Calculated properties

1. TiRh3Zn2 [P4/mmm]: r2SCAN meta-GGA CIE 1976 lightness 75, a* value 3, CIELAB b* -4, CIELAB chroma C* 5
2. GdInBr6 [C2]: r²SCAN+rVV10 E above hull 28 meV/atom, cohesive energy of the solid 3.51 eV per atom, volumetric mass density 4.74 g/cm³
3. NaAgRuBr6 [P-31c]: r²SCAN+rVV10 ΔE_f -0.7 eV per atom
4. Co2ZnAl [Fm-3m]: r2SCAN meta-GGA DOS at E_F 0.31 per eV per atom
5. triclinic C₂₄H₂₄CuN₆O₁₄S₂ [P1̄]: HSE06 hybrid DFT calculated energy band gap 3.4 eV
6. Ag3RuBr8 [C222]: r²SCAN+rVV10 magnetic moment per atom 0.0 μB per atom
7. monoclinic La₆Bi₃As₂Te [C2/m]: r²SCAN+rVV10 shear modulus μ 35.0 GPa, Young's modulus (Y) 88.0 GPa, Poisson ratio (ν) 0.26, volumetric mass density 7.19 g/cm³, bulk modulus of elasticity 60.4 GPa, elastic anisotropy index Aᵁ 1.4
8. monoclinic LaInGeS₄ [P2₁]: r²SCAN+rVV10 E above hull 126 meV/atom, cohesive energy of the solid 4.50 eV per atom, volumetric mass density 4.16 g/cm³
9. orthorhombic Sr₂MnS₃ [Pnma]: r²SCAN shifted to the HSE06 gap E_onset (direct absorption, α = 1/μm) 3.40 eV, calculated absorption onset relative to the band gap 0.36 eV, E_onset (direct absorption, α = 10/μm) 3.81 eV, α_dir(589 nm) 0.00 per μm, η_max of an ideal 0.5 μm thick solar cell (direct transitions only) 1.6 %
10. monoclinic Sc₂TaWC₄ [P2/m]: r2SCAN meta-GGA Bader volume averaged over Sc sites 8.8 Å3, Bader volume averaged over Ta sites 10.7 Å3, Bader volume averaged over W sites 11.5 Å3, Bader volume averaged over C sites 12.8 Å3
11. monoclinic disodium hexasulfide [P2₁/c]: r2SCAN meta-GGA electron effective mass along b 0.39 m_e, electron mass 13° off the ab-plane normal 0.90 m_e, electron mass 13° off the a-axis 3.2 m_e
12. NaAuBr4 [P21/c]: r²SCAN+rVV10 effective electron mass at 10° to the c direction 0.62 m_e, effective mass of conduction electrons along a direction inclined 10° to the reciprocal lattice vector a* 0.80 m_e, electron effective mass along b 3.0 m_e
13. hexagonal Lu₂Ni₁₂As₇ [P6̄]: r2SCAN meta-GGA plasma frequency ω_p 1.94 eV, root-mean-square Fermi velocity 1.89 ×10⁵ m/s, ρλ 27.7 ×10⁻¹⁶ Ω m², ħω_p,min 1.26 eV, max. plasma freq. 2.86 eV, ρλ product along the best axis 14.4 ×10⁻¹⁶ Ω m²
14. hexagonal Pd₆Ge₂Si [P6̄2m]: r2SCAN meta-GGA Bader volume averaged over Pd sites 15.9 Å3, Bader volume averaged over Ge sites 13.4 Å3, Bader volume averaged over Si sites 9.8 Å3
15. tetragonal Y₂IrPd₃Ge₄ [P4̄m2]: r2SCAN meta-GGA Y 4d PDOS per atom integrated over occupied states 2.0, centroid of the occupied Y 4d PDOS (E_F = 0) -2.65 eV, Ir 5d PDOS per atom integrated over occupied states 8.1, centroid of the occupied Ir 5d PDOS (E_F = 0) -3.21 eV, Pd 4d PDOS per atom integrated over occupied states 9.2, centroid of the occupied Pd 4d PDOS (E_F = 0) -4.05 eV
16. orthorhombic Ba₈AgAu₂N [Cmmm]: r2SCAN meta-GGA imaginary dielectric function ε_2 (interband only) at 0.5 eV 41, imaginary dielectric function ε_2 (interband only) at 0.75 eV 33, imaginary dielectric function ε_2 (interband only) at 1 eV 25, imaginary dielectric function ε_2 (interband only) at 1.25 eV 18, imaginary dielectric function ε_2 (interband only) at 1.5 eV 13, imaginary dielectric function ε_2 (interband only) at 2 eV 6.0
17. trigonal Zn₃In₂Se₆ [P3m1]: r²SCAN+rVV10 occupied Se 4p band center relative to the valence band maximum -3.39 eV
18. tetragonal ZrIr₃Al₂ [P4/mmm]: r2SCAN meta-GGA ΔE_f -1.0 eV per atom
19. C2HCuN4O2 [P212121]: r²SCAN+rVV10 magnitude of the H quadrupole coupling constant 0.200 MHz, maximum hydrogen nuclear quadrupole resonance (NQR) frequency 0.154 MHz
20. Ti2NbO6 [P-31m]: r²SCAN+U stiffness coefficient c11 406 GPa, stiffness coefficient c12 165 GPa, stiffness coefficient c13 172 GPa, stiffness coefficient c33 338 GPa, stiffness coefficient c44 172 GPa, stiffness coefficient c15 -7.4 GPa
21. trigonal CmCu₂P₂ [P3̄m1]: r2SCAN meta-GGA Cm local moment m_Cm 6.66 Bohr magnetons, site-resolved magnetic moment (Cu) -0.05 Bohr magnetons, site-resolved magnetic moment (P) -0.08 Bohr magnetons
22. monoclinic BeBrF [P2₁/c]: r²SCAN+rVV10 E above hull 14 meV/atom, cohesive energy of the solid 4.40 eV per atom, volumetric mass density 3.16 g/cm³
23. trigonal NaLaEuH₆ [P3]: r2SCAN meta-GGA ΔE_f -0.6 eV per atom
24. tetragonal Sc₂WSi₂ [P4/mbm]: r2SCAN meta-GGA CIE 1976 lightness 75, a* value -1, CIELAB b* -1, CIELAB chroma C* 2
25. orthorhombic La₂O₂(O₂) [Amm2]: r²SCAN shifted to the HSE06 gap index of refraction along a at a wavelength of 589 nm 2.05, n_b(589 nm) 1.99, n (E ∥ c, λ = 589 nm) 1.94
26. cubic ZnGa₃ [Pm3̄m]: r2SCAN meta-GGA Zn 3d PDOS at E_F (states/eV/Zn atom) 0.010, Ga 4s PDOS at E_F (states/eV/Ga atom) 0.10, Ga 4p PDOS at E_F (states/eV/Ga atom) 0.22
27. triclinic C₁₂H₁₀Cl₃N₂Sb [P1̄]: r²SCAN+rVV10 electron effective mass 3.80 m_e
28. BaAg3Si [I4mm]: r2SCAN meta-GGA real part of the relative permittivity at 633 nm -0.99, imaginary part of the dielectric function at 633 nm 22
29. C2H14Mn2N2O10P2 [P1]: r²SCAN+U+rVV10 stiffness coefficient c44 13.1 GPa, stiffness coefficient c55 19.1 GPa, stiffness coefficient c66 18.8 GPa, stiffness coefficient c14 1.6 GPa, stiffness coefficient c15 -5.3 GPa, stiffness coefficient c16 -18.4 GPa
30. rhombohedral In₃Al₂F₉ [R3̄c]: r2SCAN meta-GGA mean atomic volume 16 Å^3/atom
31. tetragonal CaIr₂Al₂ [P4/nmm]: r2SCAN meta-GGA resistivity–mean free path product along the worst axis 47.1 ×10⁻¹⁶ Ω m²
32. tetragonal La₅IrSe₄ [I4/mmm]: r²SCAN+rVV10 N(E_F) including spin-orbit coupling 0.58 per eV per atom